Computed values

When the conversion of Ru(acac)3 adsorbed on Ru(0001) to surface-bound Ru(CH₃C(O)CHC(CH₂)O)(acac)2 plus one hydrogen adatom (acac: acetylacetonate) is calculated with harmonic transition-state theory on RPBE//rev-vdW-DF2 (remark: an adsorbed state has a lower form, perhaps behind a barrier; the reactant is unbound in this method, so this means little), the log10 of the forward rate constant in s⁻¹ at 200 °C is 11.3, the log10 of the forward rate constant in s⁻¹ at 300 °C is 11.6 and the log10 of the forward rate constant in s⁻¹ at 400 °C is 11.8.
When the decomposition of surface-bound (CH₃)₃CNH₂ to surface-bound CH₃C(CH₂)(CH₃)NH₂ and hydrogen adatom on W(110) is calculated with harmonic transition-state theory on r²SCAN+rVV10//rev-vdW-DF2 (remark: the same calculation in rev-vdW-DF2 missed its lab check on barriers), the log10 of the forward rate constant in s⁻¹ at 200 °C is 7.4, the log10 of the forward rate constant in s⁻¹ at 300 °C is 8.2, the log10 of the forward rate constant in s⁻¹ at 400 °C is 8.8, the log10 kb (s⁻¹ per site, unit coverages) at 300 °C is 0.9 and the reactive sticking coefficient at 300 °C (log10) is 0.0.
We ran harmonic transition-state theory on rev-vdW-DF2 on SiF₂I₂* dissociation to SiFI₂* + F* over the hexagonal MoSi₂(10-11) surface with Si termination (remark: this method missed its lab check on barriers) and found that its log10 of the forward rate constant in s⁻¹ at 200 °C is 3.9, its log10 of the forward rate constant in s⁻¹ at 300 °C is 5.4, its log10 of the forward rate constant in s⁻¹ at 400 °C is 6.4 and its reactive sticking coefficient at 300 °C (log10) is -7.3.
We ran harmonic transition-state theory on RPBE//rev-vdW-DF2 on the reaction TiCpCl3* → TiCpCl2* + Cl* on Al-terminated γ-TiAl(110) (remark: may include the slab's own magnetism; only an estimate, as no saddle converged) and found that its log10 of the forward rate constant in s⁻¹ at 200 °C is 7.7, its log10 of the forward rate constant in s⁻¹ at 300 °C is 8.4, its log10 of the forward rate constant in s⁻¹ at 400 °C is 8.9, its log10 kb (s⁻¹ per site, unit coverages) at 300 °C is 6.1 and its reactive sticking coefficient at 300 °C (log10) is -6.9.